[HSE06 on r²SCAN geometries] InGaZnO4 in the amorphous state, Zn atom (bonded to 4 O; 3.60 Å from the defect) at an O vacancy holding two H (charge 0; as two H on metals; the missing O was bonded to 1 Ga and 2 Zn; nearest metals Zn at 1.5 Å, Zn at 2.7 Å, Zn at 2.8 Å, Zn at 3.5 Å and Ga at 3.5 Å) (remark: such values missed their lab check; a learned potential made the glass; the structure isn't a minimum in HSE06; includes a lasting rearrangement of the glass): ⁶⁷Zn NMR quadrupolar coupling parameter C_Q = 40.6 MHz
[r²SCAN+rVV10] methylated amorphous SiO2 (a model of SiOCH), with 2.8 Si-CH3 and 1.4 OH per nm², full inhibitor layer of butyl(dimethylamino)dimethylsilane (bound by SiMe2(nBu)(NMe2) + H* → SiC6H15* + C2H7N), 1.45 nm² cell, 0.7 molecules per nm² (remark: another form might fill its gaps; one patch of a glass that a learned potential made; the slab may have a lower form): highest occupied state of the slab referenced to the vacuum level = -6.58 eV, conduction-band edge of the slab with respect to the vacuum level = -1.23 eV